Task: estimate the PBEsol result for ordered Mg₀.₇₅Cd₀.₂₅S (P4̄3m, #215).
Answer: harmonic average of the effective mass of holes over crystal directions 0.578 m0

Task: estimate the RPBE result for O4 Pb2 Si1 (I4/mmm, #139).
Answer: harmonic average of the effective mass of holes over crystal directions 0.886 m0

Task: estimate the PBEsol result for In2GaAlS6 (Cm).
Answer: harmonic average of the effective mass of holes over crystal directions 0.933 m0

Q: What does GLLB-SC give for In1 O3 Sc1 (P3m1, #156) (biaxially strained by -1.2% in the (112̄0) plane) (remark: doubtful)?
A: The harmonic average of the effective mass of holes over crystal directions is 1.525 m0.

Q: What does r2SCAN+rVV10 give for KBiGe2O6 (I-42m) (remark: doubtful)?
A: The harmonic average of the effective mass of holes over crystal directions is 1.312 m0.

Task: estimate the PBE+D3(BJ) result for Mg2 O4 Si1 (P3̄m1, #164) (+2% uniaxial deformation along [0001], cell otherwise fixed).
Answer: harmonic average of the effective mass of holes over crystal directions 3.572 m0

Task: estimate the GLLB-SC result for SnGe2S3 (Cm).
Answer: harmonic average of the effective mass of holes over crystal directions 0.496 m0

Task: estimate the WC result for ordered Sr₀.₅Ca₀.₅S (P4/mmm, #123).
Answer: harmonic average of the effective mass of holes over crystal directions 0.496 m0